DFT results

| Crystal | Symmetry | System | Functional | Remark | Result | experiment |
|---|---|---|---|---|---|---|
| PbRb2SeSO6 | R-3m | - | GGA-PBE | - | harmonic average of the effective mass of holes over crystal directions 7.453 m_e | - |
| GeSi$_{3}$O$_{8}$ | Pmmm, orthorhombic | at p = 5 GPa | GGA-PBEsol | - | harmonic average of the effective mass of holes over crystal directions 1.226 m_e | - |
| Sb$_{3}$AsSe$_{3}$ | R3m, rhombohedral | [1$\bar{1}$00] axis strained uniaxially by +1.2% | PBE+D3(BJ) | doubtful | harmonic average of the effective mass of holes over crystal directions 0.759 m_e | - |
| Sn$_{3}$CdO$_{4}$ | P4mm, tetragonal | - | r²SCAN+rVV10 | doubtful | harmonic average of the effective mass of holes over crystal directions 0.865 m_e | - |
| TiZrBa$_{2}$O$_{6}$ | Fm$\bar{3}$m, cubic | [001] axis strained uniaxially by +1% | DFT-LDA | doubtful | harmonic average of the effective mass of holes over crystal directions 1.183 m_e | - |
| Al$_{3}$GaP$_{3}$As | R3m, rhombohedral | [0001] axis strained uniaxially by +3% | DFT-LDA | - | harmonic average of the effective mass of holes over crystal directions 0.286 m_e | - |
| AgRbO | P4/nmm, tetragonal | constrained to the RbKO lattice | revPBE+D3(BJ) | doubtful | harmonic average of the effective mass of holes over crystal directions 3.068 m_e | - |
| monoclinic ZrO$_{2}$ | P2$_{1}$/c, monoclinic | - | GLLB-SC | doubtful | harmonic average of the effective mass of holes over crystal directions 3.968 m_e | - |
| α-quartz SiO$_{2}$ | - | [0001] axis strained uniaxially by +2% | PW91 | doubtful | harmonic average of the effective mass of holes over crystal directions 3.620 m_e | - |
| antifluorite Na$_{2}$Se | - | -1% (110) biaxial strain | GLLB-SC | doubtful | harmonic average of the effective mass of holes over crystal directions 1.073 m_e | - |
| Ti$_{2}$SnBaO$_{6}$ | Pmm2, orthorhombic | - | GGA-PBEsol | doubtful | harmonic average of the effective mass of holes over crystal directions 0.942 m_e | - |
| 15R-SiC | - | ε$_{biax}$ = +1.5% in the (0001) plane, all other strains zero | GFN1-xTB (tight binding) | - | harmonic average of the effective mass of holes over crystal directions 0.874 m_e; ΔE vs. the undeformed cell 7.979 meV per atom; half-trace of the in-plane stress tensor (compression negative) 7.331 GPa | unstrained SiC (phase not stated): hole mass 1 m_e |
| Ga$_{4}$Br$_{7}$ | R$\bar{3}$m, rhombohedral | - | DFT-LDA | - | harmonic average of the effective mass of holes over crystal directions 1.763 m_e | - |
| Ag2O3 | Fdd2 | - | GGA-PBE | - | harmonic average of the effective mass of holes over crystal directions 3.374 m_e | - |
| GeZrSi$_{2}$O$_{8}$ | I$\bar{4}$m2, tetragonal | - | WC | - | harmonic average of the effective mass of holes over crystal directions 1.940 m_e | - |
| ZrSiC$_{2}$ | R3m, rhombohedral | at p = 5 GPa | GGA-PBEsol | - | harmonic average of the effective mass of holes over crystal directions 0.854 m_e | - |
| hexagonal CdTe | P6$_{3}$mc, hexagonal | - | GGA-PBE | - | harmonic average of the effective mass of holes over crystal directions 0.189 m_e | CdTe (F-43m): hole mass 0.63 m_e |
| AlIn$_{3}$Sc$_{2}$N$_{6}$ | Cm, monoclinic | -1.2% (001) biaxial strain | GGA-PBE | - | harmonic average of the effective mass of holes over crystal directions 0.546 m_e; ΔE vs. the undeformed cell 3.610 meV per atom; half-trace of the in-plane stress tensor (compression negative) -4.036 GPa | - |
| Cd$_{3}$SeTe$_{2}$ | Imm2, orthorhombic | - | WC | - | harmonic average of the effective mass of holes over crystal directions 0.142 m_e | - |
| GeSn$_{5}$N$_{8}$ | I$\bar{4}$, tetragonal | - | GGA-PBE | doubtful: the gap is so narrow that the bands may be inverted | harmonic average of the effective mass of holes over crystal directions 1.698 m_e | - |
| Gd$_{2}$O$_{2}$Te | I4/mmm, tetragonal | - | GGA-PBEsol | - | harmonic average of the effective mass of holes over crystal directions 0.412 m_e; maximum site-projected spin moment 6.772 Bohr magnetons | - |
| Cu$_{6}$Na$_{3}$K$_{3}$As$_{4}$ | Cm, monoclinic | - | PBE+D3 | - | harmonic average of the effective mass of holes over crystal directions 0.465 m_e | - |
| gamma-WO$_{3}$ | - | +2% (001) biaxial strain | GGA-PBEsol | doubtful | harmonic average of the effective mass of holes over crystal directions 1.821 m_e | - |
| h-BN | - | -2.25% (0001) biaxial strain | r²SCAN | doubtful | harmonic average of the effective mass of holes over crystal directions 0.947 m_e | - |